Formula & Symmetry & Case & Functional & Result & expt. \\
\hline
tetragonal YTaO$_4$ & #115 & - & DFT (LDA) & density 8.504 g/cm³; mean distance to the nearest neighbour 2.078 Å; lattice constant a 3.519 Å; lattice constant c 5.265 Å; mean distance from the Y site to its 4 nearest neighbours 2.151 Å & YTaO4 (phase not stated): density = 7.5 g/cm³ (Nb-activated phosphor) \\
cubic InC & #225 & - & DFT-PBEsol & density 7.780 g/cm³; mean distance to the nearest neighbour 2.383 Å; lattice constant a 4.766 Å; mean distance from the In site to its 6 nearest neighbours 2.383 Å & - \\
fluorite-type SrCl$_2$ & - & relaxed from the fluorite structure & DFT-PBEsol & density 3.196 g/cm³; mean distance to the nearest neighbour 2.991 Å; lattice constant a 6.907 Å; shortest distance from Sr to another atom 2.991 Å & density = 3.05 g/cm³ (given as specific gravity), a = 6.98 Å (C1 (fluorite or antifluorite type)) \\
WC-type CrC & #187 & - & DFT-PBEsol & density 6.604 g/cm³; mean distance to the nearest neighbour 2.018 Å; lattice constant a 2.672 Å; lattice constant c 2.603 Å; mean distance from the Cr site to its 6 nearest neighbours 2.018 Å & - \\
rhombohedral GeInSbSe$_4$ & #160 & - & PBE+D3(BJ) & density 6.141 g/cm³; mean distance to the nearest neighbour 2.679 Å; lattice constant a 3.843 Å; lattice constant c 39.65 Å; mean distance from the In site to its 3 nearest neighbours 2.638 Å & - \\
cubic Zr$_6$PtZn & #200 & - & DFT-PBEsol & density 8.528 g/cm³; mean distance to the nearest neighbour 2.760 Å; lattice constant a 5.398 Å; mean distance from the Pt site to its 12 nearest neighbours 3.012 Å & - \\
tetragonal ordered InAs$_{0.5}$Sb$_{0.5}$ & #99 & relaxed from a Pmm2 structure & DFT-r2SCAN & density 6.655 g/cm³; mean distance to the nearest neighbour 2.810 Å; lattice constant a 5.741 Å; lattice constant c 12.91 Å; shortest distance from In to another atom 2.871 Å & - \\
tetragonal Li$_2$MnF$_6$ & #136 & - & DFT-PBEsol & density 3.294 g/cm³; mean distance to the nearest neighbour 1.857 Å; lattice constant a 4.578 Å; lattice constant c 8.794 Å; shortest distance from Mn to another atom 1.812 Å & - \\
trigonal NbMoS$_2$Se$_2$ & #156 & - & PBE+D3(BJ) & density 5.930 g/cm³; mean distance to the nearest neighbour 2.475 Å; lattice constant a 3.286 Å; lattice constant c 12.30 Å; mean distance from the Mo site to its 6 nearest neighbours 2.479 Å & - \\
Mg4TeSe3 & P-43m & - & DFT-r2SCAN & density 3.431 g/cm³; mean distance to the nearest neighbour 2.611 Å; lattice constant a 6.068 Å; mean distance from the Mg site to its 4 nearest neighbours 2.629 Å & - \\
tetragonal CsPbI$_2$Br & #123 & - & DFT (LDA) & density 5.078 g/cm³; mean distance to the nearest neighbour 3.235 Å; lattice constant a 6.180 Å; lattice constant c 5.769 Å; shortest distance from Pb to another atom 2.885 Å & - \\
tetragonal Hf$_2$IrNi & #123 & - & DFT-PBEsol & density 15.61 g/cm³; mean distance to the nearest neighbour 2.741 Å; lattice constant a 3.107 Å; lattice constant c 6.697 Å; mean distance from the Ir site to its 8 nearest neighbours 2.807 Å & - \\